{"formula": "non-crystalline In–Ga–Zn oxide with [In]:[Ga]:[Zn] = 1:2:1", "case": "O vacancy (charge +1; the missing O was bonded to 2 Ga and 1 Zn; nearest metals Zn at 1.8 Å, Ga at 1.9 Å, Ga at 2.3 Å, Ga at 2.9 Å and Ga at 3.6 Å)", "xc": "LAK on r²SCAN geometries", "remark": "not checked against measurements; a learned potential made the glass; this form is never the stable one in HSE06", "square root of the second central moment of the full EPR spectrum due to In, Ga and H hyperfine interactions [mT]": 79.9, "RMS field spread σB of the whole In, Ga and H EPR hyperfine pattern about its center of gravity (largest single-nucleus contribution excluded) [mT]": 14.3, "normalized participation ratio of the spin density (~170-atom cell)": 0.039}
{"formula": "amorphous gallium-zinc oxide (5:1 Ga:Zn)", "case": "interstitial H (charge 0; as H on metal; nearest metals Zn at 1.8 Å, Zn at 2.3 Å, Ga at 2.5 Å, Ga at 2.9 Å and Ga at 3.1 Å)", "xc": "DFT (r2SCAN)", "remark": "not checked against measurements; a learned potential made the glass; this form is never the stable one in HSE06", "square root of the second central moment of the full EPR spectrum due to In, Ga and H hyperfine interactions [mT]": 21.0, "RMS field spread σB of the whole In, Ga and H EPR hyperfine pattern about its center of gravity (largest single-nucleus contribution excluded) [mT]": 2.2, "normalized participation ratio of the spin density (~170-atom cell)": 0.024}
{"formula": "amorphous InGaZnO4", "case": "O vacancy (charge +1; the missing O was bonded to 2 In and 1 Ga; nearest metals Ga at 1.9 Å, In at 2.1 Å, In at 3.0 Å, Ga at 3.7 Å and Ga at 3.7 Å)", "xc": "DFT (r2SCAN)", "remark": "not checked against measurements; a learned potential made the glass; it may ionize in a larger cell; this form is never the stable one in HSE06", "square root of the second central moment of the full EPR spectrum due to In, Ga and H hyperfine interactions [mT]": 106.7, "RMS field spread σB of the whole In, Ga and H EPR hyperfine pattern about its center of gravity (largest single-nucleus contribution excluded) [mT]": 69.8, "normalized participation ratio of the spin density (~170-atom cell)": 0.042}
{"formula": "non-crystalline In–Ga–Zn oxide with [In]:[Ga]:[Zn] = 2:3:1", "case": "O vacancy (charge +1; the missing O was bonded to 2 In and 2 Ga; nearest metals Ga at 1.8 Å, Ga at 2.1 Å, In at 2.2 Å, In at 2.5 Å and Zn at 3.3 Å)", "xc": "LAK on r²SCAN geometries", "remark": "not checked against measurements; a learned potential made the glass; this form is never the stable one in HSE06", "square root of the second central moment of the full EPR spectrum due to In, Ga and H hyperfine interactions [mT]": 98.7, "RMS field spread σB of the whole In, Ga and H EPR hyperfine pattern about its center of gravity (largest single-nucleus contribution excluded) [mT]": 23.2, "normalized participation ratio of the spin density (~170-atom cell)": 0.040}
{"formula": "amorphous indium-zinc oxide (2:1 In:Zn)", "case": "O vacancy holding one H (charge 0; as H on metal; the missing O was bonded to 4 In; nearest metals In at 2.0 Å, In at 2.2 Å, In at 2.2 Å, In at 2.7 Å and Zn at 3.6 Å)", "xc": "LAK on r²SCAN geometries", "remark": "not checked against measurements; a learned potential made the glass; it may ionize in a larger cell; this form is never the stable one in HSE06", "square root of the second central moment of the full EPR spectrum due to In, Ga and H hyperfine interactions [mT]": 249.0, "RMS field spread σB of the whole In, Ga and H EPR hyperfine pattern about its center of gravity (largest single-nucleus contribution excluded) [mT]": 124.3, "normalized participation ratio of the spin density (~170-atom cell)": 0.064}
{"formula": "non-crystalline In–Ga–Zn oxide with [In]:[Ga]:[Zn] = 1:4:1", "case": "O vacancy (charge +1; the missing O was bonded to 1 In and 2 Ga; nearest metals Ga at 1.5 Å, Ga at 1.8 Å, In at 2.2 Å, Ga at 3.4 Å and In at 3.4 Å)", "xc": "LAK on r²SCAN geometries", "remark": "not checked against measurements; a learned potential made the glass; this form is never the stable one in HSE06", "square root of the second central moment of the full EPR spectrum due to In, Ga and H hyperfine interactions [mT]": 48.0, "RMS field spread σB of the whole In, Ga and H EPR hyperfine pattern about its center of gravity (largest single-nucleus contribution excluded) [mT]": 31.5, "normalized participation ratio of the spin density (~170-atom cell)": 0.048}
{"formula": "amorphous gallium-zinc oxide (1:1 Ga:Zn)", "case": "O vacancy (charge +1; the missing O was bonded to 1 Ga and 3 Zn; nearest metals Ga at 1.8 Å, Zn at 2.1 Å, Zn at 2.7 Å, Ga at 2.8 Å and Zn at 3.1 Å)", "xc": "LAK on r²SCAN geometries", "remark": "not checked against measurements; a learned potential made the glass; this form is never the stable one in HSE06", "square root of the second central moment of the full EPR spectrum due to In, Ga and H hyperfine interactions [mT]": 121.5, "RMS field spread σB of the whole In, Ga and H EPR hyperfine pattern about its center of gravity (largest single-nucleus contribution excluded) [mT]": 4.2, "normalized participation ratio of the spin density (~160-atom cell)": 0.029}
{"formula": "amorphous gallium-zinc oxide (1:2 Ga:Zn)", "case": "O vacancy (charge +1; the missing O was bonded to 1 Ga and 3 Zn; nearest metals Ga at 2.0 Å, Zn at 2.1 Å, Zn at 2.3 Å, Zn at 2.4 Å and Zn at 3.5 Å)", "xc": "LAK on r²SCAN geometries", "remark": "not checked against measurements; a learned potential made the glass; this form is never the stable one in HSE06", "square root of the second central moment of the full EPR spectrum due to In, Ga and H hyperfine interactions [mT]": 61.2, "RMS field spread σB of the whole In, Ga and H EPR hyperfine pattern about its center of gravity (largest single-nucleus contribution excluded) [mT]": 0.8, "normalized participation ratio of the spin density (~160-atom cell)": 0.066}
{"formula": "non-crystalline In–Ga–Zn oxide with [In]:[Ga]:[Zn] = 1:3:2", "case": "interstitial H (charge 0; as H on metal; nearest metals In at 2.2 Å, Ga at 2.7 Å, Ga at 2.9 Å, Zn at 3.0 Å and Zn at 3.0 Å)", "xc": "LAK on r²SCAN geometries", "remark": "not checked against measurements; a learned potential made the glass; this form is never the stable one in HSE06", "square root of the second central moment of the full EPR spectrum due to In, Ga and H hyperfine interactions [mT]": 42.2, "RMS field spread σB of the whole In, Ga and H EPR hyperfine pattern about its center of gravity (largest single-nucleus contribution excluded) [mT]": 22.2, "normalized participation ratio of the spin density (~170-atom cell)": 0.022}
{"formula": "amorphous In-Zn oxide (In:Zn = 1:1)", "case": "interstitial H (charge 0; with a neutral H atom or a hole on O)", "xc": "LAK on r²SCAN geometries", "remark": "not checked against measurements; a learned potential made the glass; such forms are almost never the stable ones; most sites ionize in HSE06", "rms width of the whole ESR spectrum from In, Ga and H hyperfine splittings (mean of 10 sites) [mT]": 16.9, "minimum standard deviation of the full EPR spectrum due to In, Ga and H hyperfine coupling among 10 sites [mT]": 13.2, "maximum standard deviation of the full EPR spectrum due to In, Ga and H hyperfine coupling among 10 sites [mT]": 23.9, "1σ spread over 10 sites in the rms width of the full EPR spectrum due to In, Ga and H hyperfine splittings [mT]": 3.5}
{"formula": "amorphous In-Ga-Zn oxide (In:Ga:Zn = 1:1:2)", "case": "O vacancy (charge +1; the missing O was bonded to 1 In, 1 Ga and 2 Zn; nearest metals Ga at 1.7 Å, Zn at 2.2 Å, In at 2.4 Å, Zn at 2.9 Å and Ga at 3.2 Å)", "xc": "DFT (r2SCAN)", "remark": "not checked against measurements; a learned potential made the glass; this form is never the stable one in HSE06", "square root of the second central moment of the full EPR spectrum due to In, Ga and H hyperfine interactions [mT]": 63.4, "RMS field spread σB of the whole In, Ga and H EPR hyperfine pattern about its center of gravity (largest single-nucleus contribution excluded) [mT]": 10.2, "normalized participation ratio of the spin density (~160-atom cell)": 0.045}
{"formula": "non-crystalline In–Ga–Zn oxide with [In]:[Ga]:[Zn] = 1:3:6", "case": "O vacancy holding one H (charge 0; as H on metal; the missing O was bonded to 1 In, 1 Ga and 2 Zn; nearest metals Zn at 1.7 Å, Zn at 1.9 Å, Ga at 2.2 Å, In at 2.3 Å and Zn at 2.8 Å)", "xc": "LAK on r²SCAN geometries", "remark": "not checked against measurements; a learned potential made the glass; it may ionize in a larger cell; this form is never the stable one in HSE06", "square root of the second central moment of the full EPR spectrum due to In, Ga and H hyperfine interactions [mT]": 18.8, "RMS field spread σB of the whole In, Ga and H EPR hyperfine pattern about its center of gravity (largest single-nucleus contribution excluded) [mT]": 10.4, "normalized participation ratio of the spin density (~150-atom cell)": 0.070}
{"formula": "amorphous indium-gallium oxide (2:1 In:Ga)", "case": "O vacancy (charge +1; the missing O was bonded to 4 In; nearest metals In at 1.9 Å, In at 2.1 Å, In at 2.3 Å, In at 2.5 Å and Ga at 3.4 Å)", "xc": "HSE06 on r²SCAN geometries", "remark": "not checked against measurements; a learned potential made the glass; it may ionize in a larger cell; this form is never the stable one in HSE06", "square root of the second central moment of the full EPR spectrum due to In, Ga and H hyperfine interactions [mT]": 194.6, "RMS field spread σB of the whole In, Ga and H EPR hyperfine pattern about its center of gravity (largest single-nucleus contribution excluded) [mT]": 113.3, "normalized participation ratio of the spin density (~180-atom cell)": 0.083}
{"formula": "amorphous In-Ga-Zn oxide (In:Ga:Zn = 2:1:1)", "case": "O vacancy holding one H (charge 0; as H on metal; the missing O was bonded to 3 In and 1 Zn; nearest metals Ga at 1.7 Å, In at 1.8 Å, In at 2.3 Å, Zn at 2.9 Å and In at 3.6 Å)", "xc": "HSE06 on r²SCAN geometries", "remark": "not checked against measurements; a learned potential made the glass; this form is never the stable one in HSE06", "square root of the second central moment of the full EPR spectrum due to In, Ga and H hyperfine interactions [mT]": 114.0, "RMS field spread σB of the whole In, Ga and H EPR hyperfine pattern about its center of gravity (largest single-nucleus contribution excluded) [mT]": 63.0, "normalized participation ratio of the spin density (~170-atom cell)": 0.036}
{"formula": "amorphous indium-zinc oxide (1:5 In:Zn)", "case": "O vacancy holding one H (charge 0; as H on metal; the missing O was bonded to 1 In and 2 Zn; nearest metals In at 1.7 Å, Zn at 2.2 Å, Zn at 2.5 Å, Zn at 2.6 Å and Zn at 3.1 Å)", "xc": "DFT (r2SCAN)", "remark": "not checked against measurements; a learned potential made the glass; this form is never the stable one in HSE06", "square root of the second central moment of the full EPR spectrum due to In, Ga and H hyperfine interactions [mT]": 426.4, "RMS field spread σB of the whole In, Ga and H EPR hyperfine pattern about its center of gravity (largest single-nucleus contribution excluded) [mT]": 2.6, "normalized participation ratio of the spin density (~150-atom cell)": 0.048}
{"formula": "amorphous Ga2O3", "case": "O vacancy holding one H (charge 0; as H on metal; the missing O was bonded to 3 Ga; nearest metals Ga at 1.8 Å, Ga at 2.0 Å, Ga at 2.2 Å, Ga at 3.2 Å and Ga at 3.3 Å)", "xc": "DFT (r2SCAN)", "remark": "not checked against measurements; a learned potential made the glass; this form is never the stable one in HSE06", "square root of the second central moment of the full EPR spectrum due to In, Ga and H hyperfine interactions [mT]": 181.7, "RMS field spread σB of the whole In, Ga and H EPR hyperfine pattern about its center of gravity (largest single-nucleus contribution excluded) [mT]": 19.0, "normalized participation ratio of the spin density (~180-atom cell)": 0.020}
{"formula": "amorphous gallium-zinc oxide (2:1 Ga:Zn)", "case": "interstitial H (charge 0; as H on metal; nearest metals Zn at 1.7 Å, Zn at 1.8 Å, Zn at 2.1 Å, Ga at 3.3 Å and Ga at 3.5 Å)", "xc": "LAK on r²SCAN geometries", "remark": "not checked against measurements; a learned potential made the glass; this form is never the stable one in HSE06", "square root of the second central moment of the full EPR spectrum due to In, Ga and H hyperfine interactions [mT]": 7.7, "RMS field spread σB of the whole In, Ga and H EPR hyperfine pattern about its center of gravity (largest single-nucleus contribution excluded) [mT]": 1.1, "normalized participation ratio of the spin density (~170-atom cell)": 0.049}
{"formula": "non-crystalline In–Ga–Zn oxide with [In]:[Ga]:[Zn] = 3:1:2", "case": "O vacancy (charge +1; the missing O was bonded to 1 In, 1 Ga and 2 Zn; nearest metals In at 1.8 Å, Zn at 2.2 Å, Zn at 2.6 Å, Ga at 3.0 Å and Ga at 3.6 Å)", "xc": "LAK on r²SCAN geometries", "remark": "not checked against measurements; a learned potential made the glass; this form is never the stable one in HSE06", "square root of the second central moment of the full EPR spectrum due to In, Ga and H hyperfine interactions [mT]": 496.1, "RMS field spread σB of the whole In, Ga and H EPR hyperfine pattern about its center of gravity (largest single-nucleus contribution excluded) [mT]": 10.1, "normalized participation ratio of the spin density (~170-atom cell)": 0.035}
{"formula": "non-crystalline In–Ga–Zn oxide with [In]:[Ga]:[Zn] = 10:1:1", "case": "O vacancy (charge +1; the missing O was bonded to 3 In and 1 Zn; nearest metals In at 2.2 Å, In at 2.2 Å, Zn at 2.7 Å, In at 2.8 Å and Zn at 3.7 Å)", "xc": "LAK on r²SCAN geometries", "remark": "not checked against measurements; a learned potential made the glass; this form is never the stable one in HSE06", "square root of the second central moment of the full EPR spectrum due to In, Ga and H hyperfine interactions [mT]": 484.1, "RMS field spread σB of the whole In, Ga and H EPR hyperfine pattern about its center of gravity (largest single-nucleus contribution excluded) [mT]": 25.5, "normalized participation ratio of the spin density (~180-atom cell)": 0.034}
{"formula": "non-crystalline In–Ga–Zn oxide with [In]:[Ga]:[Zn] = 2:1:2", "case": "O vacancy (charge +1; the missing O was bonded to 2 In, 1 Ga and 1 Zn; nearest metals Zn at 1.9 Å, In at 2.2 Å, Ga at 2.4 Å, In at 2.6 Å and Zn at 3.1 Å)", "xc": "DFT (r2SCAN)", "remark": "not checked against measurements; a learned potential made the glass; it may ionize in a larger cell; this form is never the stable one in HSE06", "square root of the second central moment of the full EPR spectrum due to In, Ga and H hyperfine interactions [mT]": 70.5, "RMS field spread σB of the whole In, Ga and H EPR hyperfine pattern about its center of gravity (largest single-nucleus contribution excluded) [mT]": 41.2, "normalized participation ratio of the spin density (~160-atom cell)": 0.091}
{"formula": "amorphous indium-gallium oxide (1:1 In:Ga)", "case": "interstitial H (charge 0; as a hydroxyl; nearest metals Ga at 2.4 Å, Ga at 2.6 Å, In at 2.7 Å, In at 2.8 Å and Ga at 2.8 Å)", "xc": "LAK on r²SCAN geometries", "remark": "not checked against measurements; a learned potential made the glass; this form is never the stable one in HSE06", "square root of the second central moment of the full EPR spectrum due to In, Ga and H hyperfine interactions [mT]": 497.6, "RMS field spread σB of the whole In, Ga and H EPR hyperfine pattern about its center of gravity (largest single-nucleus contribution excluded) [mT]": 33.3, "normalized participation ratio of the spin density (~180-atom cell)": 0.029}
{"formula": "non-crystalline In–Ga–Zn oxide with [In]:[Ga]:[Zn] = 5:1:3", "case": "interstitial H (charge 0; as H on metal; nearest metals Zn at 1.7 Å, In at 2.7 Å, In at 2.9 Å, Zn at 2.9 Å and In at 3.5 Å)", "xc": "DFT (r2SCAN)", "remark": "not checked against measurements; a learned potential made the glass; the structure isn't a minimum in HSE06; this form is never the stable one in HSE06", "square root of the second central moment of the full EPR spectrum due to In, Ga and H hyperfine interactions [mT]": 20.4, "RMS field spread σB of the whole In, Ga and H EPR hyperfine pattern about its center of gravity (largest single-nucleus contribution excluded) [mT]": 9.9, "normalized participation ratio of the spin density (~170-atom cell)": 0.033}
{"formula": "amorphous In-Ga oxide (In:Ga = 1:5)", "case": "interstitial H (charge 0; as H on metal; nearest metals Ga at 2.2 Å, In at 2.8 Å, Ga at 2.8 Å, Ga at 3.0 Å and Ga at 3.1 Å)", "xc": "DFT (r2SCAN)", "remark": "not checked against measurements; a learned potential made the glass; the structure isn't a minimum in HSE06; this form is never the stable one in HSE06", "square root of the second central moment of the full EPR spectrum due to In, Ga and H hyperfine interactions [mT]": 24.7, "RMS field spread σB of the whole In, Ga and H EPR hyperfine pattern about its center of gravity (largest single-nucleus contribution excluded) [mT]": 9.0, "normalized participation ratio of the spin density (~180-atom cell)": 0.016}
{"formula": "non-crystalline In–Ga–Zn oxide with [In]:[Ga]:[Zn] = 4:1:1", "case": "interstitial H (charge 0; as H on metal; nearest metals Zn at 1.7 Å, In at 2.5 Å, In at 2.7 Å, Zn at 2.9 Å and In at 3.1 Å)", "xc": "DFT (r2SCAN)", "remark": "not checked against measurements; a learned potential made the glass; the structure isn't a minimum in HSE06; this form is never the stable one in HSE06", "square root of the second central moment of the full EPR spectrum due to In, Ga and H hyperfine interactions [mT]": 21.2, "RMS field spread σB of the whole In, Ga and H EPR hyperfine pattern about its center of gravity (largest single-nucleus contribution excluded) [mT]": 13.6, "normalized participation ratio of the spin density (~170-atom cell)": 0.030}